Computed values

compound; symmetry; system; theory; remark; formation energy [eV]
Mg2MoPd9; P4/mmm; neutral Pd-on-Mo antisite, 48-atom cell, from the pure elements; MACE-MPA-0 (machine-learned potential); -; 0.13
trigonal ordered Ta0.5Nb0.5MoC; P3m1; neutral C vacancy (V_{C}) (next to 3 Mo and 3 Ta), 24-atom cell, from the pure elements; HSE06; doubtful: it includes the strain energy of another functional's geometry; 2.77
trigonal AlB7P6As2; P3m1; neutral P vacancy (V_{P}) (site 3 of 6), 48-atom cell, from the pure elements; HSE06; doubtful: it includes the strain energy of another functional's geometry; 6.12
Mg14CrGa; P-6m2; neutral H interstitial, 32-atom cell, from the pure elements; MACE-MPA-0 (machine-learned potential); -; -0.15
hexagonal AlTa2ZrC2; P63/mmc; neutral C vacancy (V_{C}), 48-atom cell, from the pure elements; r2SCAN; -; 2.50
rhombohedral AgPdPt2Sc4; R-3m; neutral Sc-on-Pt antisite (Sc_{Pt}), 32-atom cell, from the pure elements; PBEsol; -; 3.24
TaNbPd; P4/nmm; neutral Nb vacancy, 24-atom cell, from the pure elements; r²SCAN+SOC; doubtful: it includes the strain energy of another functional's geometry; 3.33
Y8ZnP3Te4; R-3m; neutral P interstitial, 32-atom cell, from the pure elements; r2SCAN; -; -1.05